First-principles data

Na₆Sn₂Se₇ in C2/c / r2SCAN+rVV10 / ΔE_f -1.01 eV/atom
Fe₂Rh₇Pt₂ in P-1 / r²SCAN / ΔE_f -0.10 eV/atom
TlHgSnBr5 in C2/c / r2SCAN+rVV10 / ΔE_f -0.70 eV/atom
Ca₂Ir in C2/m / r²SCAN / ΔE_f -0.33 eV/atom
CaBi in C2/m / r2SCAN+rVV10 / ΔE_f -0.88 eV/atom
ordered EuI₁.₅Br₀.₅ in P3m1 / r2SCAN+rVV10 / ΔE_f -1.95 eV/atom
Ta₃B₂S in P6₃/mmc / r²SCAN / ΔE_f -0.84 eV/atom
Hg₂CdBr₆ in C2/m / r2SCAN+rVV10 / ΔE_f -0.68 eV/atom
Ca₂Zn₃Si in Fmmm / r²SCAN / ΔE_f -0.38 eV/atom
LiCaCeCl₆ in P-31c / r2SCAN+U / ΔE_f -2.53 eV/atom
BiNi₂InO₆ in R3 / r2SCAN+U / ΔE_f -1.35 eV/atom
K₃Au₃Sb₂ in R-3m / r2SCAN+rVV10 / ΔE_f -0.51 eV/atom
Ce₅Si₄ in P4₁2₁2 / r²SCAN / ΔE_f -0.71 eV/atom
CaScAl₂ in P4/mmm / r²SCAN / ΔE_f -0.33 eV/atom
MoSb₂O₆ in P-1 / r²SCAN / ΔE_f -1.73 eV/atom
ordered Ba₂.₅Sr₀.₅Ag in Immm / r²SCAN / ΔE_f -0.10 eV/atom